Computed values

r²SCAN gives an O atom (bonded to 1 In, 1 Ga and 1 Zn; 2.73 Å from the defect) at an O vacancy holding one H (charge -1; as H on metal; the missing O was bonded to 1 In, 1 Ga and 1 Zn; nearest metals Zn at 1.5 Å, Ga at 1.6 Å, In at 2.4 Å, Ga at 3.1 Å and Zn at 3.3 Å) in amorphous In-Ga-Zn oxide (In:Ga:Zn = 1:3:2) (remark: not checked against measurements; a learned potential made the glass; the structure isn't a minimum in HSE06; metals trap two of the electrons, and in HSE06 such forms are almost never as stable as charge +1; without the cell's charged background, about 0.2 eV higher per unit of positive charge; with the core hole its sign may differ) an initial-state O 1s binding energy relative to the average for oxygen in the defect-free film of -0.07 eV and a ΔE_B(O 1s, initial state) with respect to the same site in the defect-free cell of 0.01 eV.

HISS predicts that hydrogen interstitial (H_i) in amorphous In-Ga oxide with In:Ga = 1:2 (realization no. 8 of the 180-atom cell) (remark: a learned potential made the glass; the activation energy is too high, to judge by measurements; the highest saddle's energy is only estimated) has a long-range diffusion barrier relative to the most stable site, q = +1 of 2.06 eV.

transition-state theory on r2SCAN+rVV10 predicts that the reaction OH* + Hacac → acac* + H2O (Hacac = acetylacetone (enol)) on β-Si3N4(0001) with 6.0 OH and 6.0 NH per nm² (1.50 nm² cell, gas at 10 Pa) (remark: this method missed its lab check on sticking probabilities; the slab has a lower form) has an Arrhenius E_a of the reaction from the adsorbed state at 250 °C of 2.06 eV, a base-10 logarithm of the Arrhenius A factor for reaction from the adsorbed precursor state in s⁻¹ at 250 °C of 11.5, a log10[k(250 °C)/s⁻¹] for the adsorbed precursor state reacting of -8.3, a log10(k_rev/s⁻¹) at 250 °C of -3.5 and a lg of the reactive collision probability at the surface at 250 °C of -18.8.

LDA gives HfO2:Sm (Pca2₁, 6.25% cation-site substitution, 1.56% of O sites vacant for charge balance) (unstressed, one Hf30Sm2O63 SQS, uniform polarization inversion, polar → tetragonal → reversed polar) (remark: the same calculation in r2SCAN+rVV10 missed its lab check; the tetragonal structure is distorted; real films switch at far lower fields) a forward intrinsic coercive field (maximum-slope estimate from the switching path) of 15.1 MV/cm and an intrinsic coercive field for backward switching, from the steepest slope of the energy path of 10.8 MV/cm.

r²SCAN gives a Ga atom (bonded to 4 O; 3.39 Å from the defect) at interstitial H (charge -1; as a hydroxyl; nearest metals Ga at 2.6 Å, Zn at 2.6 Å, Zn at 2.7 Å, In at 3.0 Å and Ga at 3.2 Å) in glassy InGaZnO4 (remark: not checked against measurements; a learned potential made the glass; it may ionize in a larger cell; metals trap two of the electrons, and in HSE06 such forms are almost never as stable as charge +1; includes a lasting rearrangement of the glass; without the cell's charged background, about 0.2 eV higher per unit of positive charge; with the core hole its sign may differ) an initial-state Ga 1s binding energy relative to the average for gallium in the defect-free film of 0.02 eV and a ΔE_B(Ga 1s, initial state) with respect to the same site in the defect-free cell of 0.04 eV.

r²SCAN gives a Zn atom (bonded to 4 O; 3.87 Å from the defect) at an O vacancy (charge +2; the missing O was bonded to 3 In and 1 Zn; nearest metals Zn at 1.7 Å, In at 2.6 Å, In at 2.7 Å, In at 2.8 Å and Zn at 3.2 Å) in amorphous In-Zn oxide (In:Zn = 1:3) (remark: not checked against measurements; a learned potential made the glass; includes a lasting rearrangement of the glass; without the cell's charged background, about 0.2 eV higher per unit of positive charge; with the core hole its sign may differ) an initial-state Zn 1s binding energy relative to the average for zinc in the defect-free film of 0.12 eV and a ΔE_B(Zn 1s, initial state) with respect to the same site in the defect-free cell of 0.03 eV.

r2SCAN on r2SCAN+rVV10 geometries predicts that a surface Ir atom (bonded to 9 Ir, and to 2 C of the adsorbate; 1.1 Å below the adsorbate-free surface's top heavy atom; one of 2 alike) beside the adsorbed product of the step RuCp2 → Ru(C5H5)* + C5H5* on Ir(111) surface with a 1/4 ML (2×2) oxygen overlayer in fcc hollow sites (θ = 0.98 nm⁻²) (remark: the product may have lower forms) has an atoms-in-molecules (AIM) charge on Ir in the ground state of 0.07 e, an Ir Bader charge (core-hole state, incl. hole charge) of -0.09 e and a peak-to-peak variation of the initial-state iridium 4f7/2 shift among like atoms of 0.10 eV.

PBE0-D3(BJ)/SMD//B3LYP-D4 with no outer waters predicts that the aqueous equilibrium [VO2(H2O)4]⁺ + H3PO4 ⇌ [VO2(H3PO4)(H2O)3]⁺ + H2O (ligand, in any protonation state: phosphate) (remark: not checked against measurements, and ωB97M-V/SMD's mean absolute error on binding constants is 8.1 log units) has a log K_eq at 25 °C of 1.7.

LAK on r2SCAN geometries predicts that a Zn atom (bonded to 4 O; 2.62 Å from the defect) at interstitial H (charge -1; as a hydroxyl; nearest metals Ga at 2.4 Å, Zn at 2.6 Å, In at 2.8 Å, In at 2.9 Å and Ga at 3.2 Å) in amorphous In-Ga-Zn-O (In:Ga:Zn = 1:4:1) (remark: such values missed their lab check; a learned potential made the glass; metals trap two of the electrons, and in HSE06 such forms are almost never as stable as charge +1) has a ⁶⁷Zn quadrupole coupling C_Q (eQV_zz/h) of 25.8 MHz.

rev-vdW-DF2 gives interstitial nitrogen just below the ruthenium (0001) surface (most stable subsurface site at depths of 2.15 to 4.3 Å, 1.7 N per nm²) a lowest of the three vibrational frequencies of N (host atoms fixed) of 409 cm-1, a middle of the three vibrational frequencies of N (host atoms fixed) of 546 cm-1 and a highest of the three vibrational frequencies of N (host atoms fixed) of 547 cm-1.

r2SCAN+rVV10 gives monoclinic ZrO2, space group P21/c, doped with iron (6.25% of cation sites) and containing 1.56% compensating oxygen vacancies (zero external stress, random alloy modelled by one Zr30Fe2O63 SQS) (remark: not checked against measurements) a Hill-averaged bulk modulus of 175 GPa and a G_VRH of 87 GPa.

r2SCAN + Boltzmann transport with a constant relaxation time gives LaPd2Ge2 (lanthanum palladium germanide) (I4/mmm) (r2SCAN lattice parameters and atomic positions) (remark: this method missed its lab check on Hall coefficients for a constant mean free path) an ordinary Hall coefficient R_0 at 295 K in a weak field parallel to a (negative for electron-like carriers) of 2.04 ×10⁻¹⁰ m³/C, an ordinary weak-field Hall coefficient at 295 K with the field along the c axis (negative for electron-like carriers) of -2.17 ×10⁻¹⁰ m³/C and an ordinary ⟨R_H⟩ (295 K, B → 0, orientation average) of 0.634 ×10⁻¹⁰ m³/C.

PBEsol gives the band of the antisymmetric Si-O stretch of O bonded to two Si (one mode per cell) at the reacting site after the step O-H* + SiHCl3 → O-SiHCl2* + HCl on amorphous SiO2 with 4.1 OH per nm² (1.5 nm² cell) (remark: one small patch, and a learned potential made the glass; the product may have lower forms) an average interatomic distance in the bonds that stretch of 1.621 angstrom.

PW6B95-D3(BJ)//ωB97X-D3(BJ) gives the reactant complex of the gas-phase abstraction Ir(MeCp)(cod) + CH3 → Ir(cyclo[CH2CH2CHCHCH2CHCHCH])(MeCp) + CH4 (doublet; cod: 1,5-cyclooctadiene) (remark: not checked against measurements) a relative enthalpy at 298 K (vs. separated reactants) of -7.7 kJ/mol.

r²SCAN predicts that antipolar o-Hf0.5Zr0.5O2 (Pbca) with 9.38% Cd cation substitution compensated by 4.69% vacancies on the O sublattice (zero external stress, random alloy modelled by one Zr15Hf14Cd3O61 SQS) (remark: not checked against measurements) has a shortest edge length of the pseudo-cubic unit cell of 5.059 angstrom, a second-longest pseudocubic lattice parameter of 5.128 angstrom and a longest edge of the pseudocubic cell of 5.211 angstrom.

HISS + one-dimensional multiphonon theory with HSE06 coupling gives an interstitial Cu atom in monoclinic hafnia (P2_1/c) (total spin moment of 1 μB in the 0 charge state and 0 μB in the -1 charge state) (remark: one charge is never the lowest (negative U); such values missed their lab check badly, and real capture can be far faster) a σ_n (direct multiphonon, 300 K, q = 0) of 2.6e-14 cm².